compound & symmetry & method & rigidity modulus [GPa] & modulus of elasticity in tension [GPa] \\
\hline
Sc2Ni2Si3 & Cmcm & DFT-r2SCAN & 97 & 237 \\
MnNi6Zn & P4/mmm & DFT-r2SCAN & 90 & 233 \\
Ca5Al2Si3O14 & P1 & DFT-r2SCAN & 37 & 94 \\
CaLaPt & P4/mmm & DFT-r2SCAN & 21 & 55 \\
Cu6ZnSi & P-6m2 & DFT-r2SCAN & 52 & 140 \\
Ta5NiRu6 & Immm & DFT-r2SCAN & 78 & 213 \\
K2MnS2 & Ibam & DFT-r2SCAN & 12 & 32 \\
Hf4C3O & Cmmm & DFT-r2SCAN & 179 & 430 \\